First-principles data

1. Si(100)-(2×1), with one OH and one H on each dimer, and every OH on the same side of the row, after replacing 1.7 OH per nm² by F, removal of one surface atom as SiF2(g), 1.18 nm² cell: r²SCAN+rVV10 (remark: not checked against measurements; an upper bound) removal energy (at the easiest site found, with any ligands taken from the surface) 5.15 eV
2. rupture of the Si–N linkage of Si(NH2)F2–N(SiH3)2 (a molecular model of silicon nitride) on reaction with the F⁻ ion in water, 3 further explicit waters, etchant at 1 mol/L, associative path: DLPNO-CCSD(T)/CBS//B3LYP-D4 plus ωB97M-V/SMD solvation (remark: this method missed its lab check; probably overstates the barrier, as another protonated group would leave first; ωB97M-V's Si-N barriers are far below those from measured etch rates) Gibbs energy barrier at 25 °C (largest rise from the reactants or any minimum reached first) 76.4 kJ/mol, log10 of the Eyring rate per bond in s⁻¹ (25 °C, 1 mol/L of etchant) -0.6
3. sinoite (disilicon dinitride oxide), In on the Si site: r²SCAN with HSE06 band edges + a polaron self-interaction correction (remark: the host's gap may be too narrow; this method missed its lab check) transition level above valence band (0/-1) 1.45 eV, transition level below conduction band (0/-1) 5.16 eV
4. α-cristobalite SiO2(101) surface with 4.9 single silanol groups per nm², Hf atom (in C6H19AlHfN3O2; bonded to O and 3 N) of the adsorbed product of the step Al-O-H* + Hf(NMe2)4 → Al-O-Hf(NMe2)3* + HNMe2 (earlier: AlMe3 monomer binds at O-H and loses Me as CH4, then H2O replaces the grafted group's Me with OH, releasing CH4 (twice)), coverage 0.61 per nm²: HSE06 ΔSCF on r²SCAN+rVV10 geometries (remark: not checked against measurements; the product may have lower forms; less sure for a transition metal in a compound) core-level Hf 4f7/2 binding-energy shift (relative to Hf bonded to 4 N in gaseous Hf(NMe2)4) 0.63 eV
5. interstitial O at the 180° domain wall on (010) in polar orthorhombic (Pca21) HfO2, with the tetragonal pattern kept and the polar layers in register, charge -2, defect at (0, 0, 0.5) of the non-polar parent's cell, one defect per 53 Å² of wall, wall moving with oxygen staying in its cation tetrahedron: r²SCAN+rVV10 (remark: not checked against measurements) barrier for the same area of wall without the defect 0.264 eV
6. a free-standing (110) film of 4 cation layers cut from rutile (P42/mnm) GeO2, 2×1 cell, with 5 H2O taken up on each face per 36 Å² cell: LDA on r²SCAN+rVV10 geometries (remark: not checked against measurements; some molecules are loosely bound and turn easily; sensitive to the arrangement of H) magnitude of the difference between its faces' vacuum levels 0.00 eV
7. isolated neutral H–Rb diatomic system, lowest electronic state found, relative to the separate atoms: scalar-relativistic PBE0 (remark: not checked against measurements) interaction energy (1.2 Å apart) 5.674 eV, interaction energy (1.3 Å apart) 3.727 eV, interaction energy (1.4 Å apart) 2.259 eV, interaction energy (1.5 Å apart) 1.142 eV, interaction energy (1.6 Å apart) 0.293 eV, interaction energy (1.8 Å apart) -0.818 eV
8. vacuum-separated HfO2 (101) slab containing 6 cation planes and constructed from the tetragonal structure (space group P42/nmc), indexed on a 3.6 × 3.6 × 5.2 Å cell, bare, doped with 1 Y for Hf and 1 interstitial H per 45 Å² cell, dopants in the second cation layer: r²SCAN+rVV10 (remark: this method missed its lab check; the doped film is only metastable; the doped film is only metastable with the dopants in the middle) segregation energy from the film's middle (negative if favorable) -0.646 eV per Y
9. trigonal tellurium (P3121, No. 152), substitutional Sb impurity, with the pure elements as reservoirs: rev-vdW-DF2 with HSE06 band edges (remark: an unsure finite-size correction; not checked against measurements) formation energy with Fermi level in mid gap 0.15 eV, most stable charge with Fermi level in mid gap -1 e
10. ligand redistribution IrF6(g) + AlCl3(g) → IrClF5(g) + AlCl2F(g): transition-state theory with Eckart tunneling on ωB97M-V//ωB97X-D3(BJ) (remark: not checked against measurements; the pair may be trapped as a complex; strong spin-orbit coupling is left out) log10 of the reaction probability per collision (100 °C, high-pressure limit) -6.4, log10 of the reaction probability per collision (200 °C, high-pressure limit) -5.9, log10 of the reaction probability per collision (300 °C, high-pressure limit) -5.6, log10 of the reaction probability per collision (400 °C, high-pressure limit) -5.3
11. bare Ru(0001), band of the symmetric B-Cl stretch of Cl bonded to B and Ru (mixed with the motion of the slab's own bonds; skeletal bend at Ru bonded to B, Cl and 9 Ru; one mode per cell) at the reacting site after the step BCl3 → BCl2* + Cl*, 1.0 nm² cell: DFT-PBEsol (remark: such values missed their lab check in r2SCAN+rVV10; the product may have lower forms) harmonic wavenumber 309 cm-1
12. gaseous Al(SiMe3)Cl⁻, anion of: chloro(trimethylsilyl)aluminium: ωB97M-V//ωB97X-D3(BJ) ground-state spin multiplicity 1
13. gaseous W(CO)4(SMe2), name: tetracarbonyl(dimethyl sulfide)tungsten: ωB97M-V//ωB97X-D3(BJ) W 5d share of the orbital emptied by vertical ionization 60 %, O 2p share of the orbital emptied by vertical ionization 21 %, C 2p share of the orbital emptied by vertical ionization 14 %, root-mean-square radius of the orbital emptied by vertical ionization 1.9 Å
14. Ir(111) with 1.0 Br per nm² on its terrace, etch step *IrBr2 + *Br → IrBr3(g) (the Ir is an adatom, and takes Br from the terrace), 1.02 nm² cell: rev-vdW-DF2//r²SCAN+rVV10 (remark: not checked against measurements; a higher saddle may lie on the way; the product is barely a minimum) reverse barrier (from the adsorbed products) 0.04 eV
15. HfO2/SiO2 on Si(001) (model 2), Si atom (bonded to 3 Si at 2.37 to 2.42 Å; 0.0 Å from the defect's centre; 0.3 Å into the Si from the Si/SiO2 interface at the channel's lower face) at a Si dangling bond (backed by three Si) (charge -1; 0.3 Å into the Si from the Si/SiO2 interface at the channel's lower face) in a stack: HSE06 ΔSCF (remark: atoms' shifts narrowly missed their lab check; one small model of the interface; the frozen core made Si's shifts 12% too large in test molecules) core-level Si 2p binding-energy shift (relative to the same atom without the defect) -1.51 eV
16. rutile SnO2 (P42/mnm), Au on Sn's site: DFT-r2SCAN (remark: the spin is unsure) unpaired electrons (charge +1) 0.0, unpaired electrons (charge 0) 1